First-principles data

## magnesium pyrosulfate (Cc), without spin polarization
r2SCAN results
density: 2.59 g/cm³
cohesive energy: 4.53 eV/atom

## CoGaAl2O6 (R3)
HSE06 results
calculated band gap: 4.66 eV

## (100)-oriented Rb32HfTi7O32 surface (P1)
r2SCAN results
surface energy: 0.42 J/m2

## lanthanum lutetium oxide (R-3)
HSE06 results
volume: 16.1 Å³/atom

## Ta2W3Ni4 (I4mm)
r2SCAN results
volume: 13.9 Å³/atom

## Ge3SiO8 (Cmmm), start: HSE06
GW (G0W0 from HSE06) results
calculated band gap: 5.76 eV

## Li31MnO8SeCl15 (P4mm)
r2SCAN results
remark: the magnetic order is undecided
net moment: 0.09 μB/atom

## (20-21)-oriented w-indium(III) nitride surface
r2SCAN results
surface energy: 1.76 J/m2

## LiMg2InTe4 (Pmn21), no spin
r2SCAN+rVV10 results
energy of formation: -0.88 eV/atom

## boron nitride (P-3c1)
r2SCAN+D4 results
density: 2.28 g/cm³
energy above competing phases: -1224 meV/atom
measured: BN (phase not stated): density = 2.27 g/cm³ (theoretical density)

## In3AsSe3 (Pmn2_1)
r2SCAN+rVV10 results
bulk modulus: 32 GPa

## Be2PoTe (Pmc21)
r2SCAN+rVV10 results
shear modulus: 38 GPa
Young's modulus: 94 GPa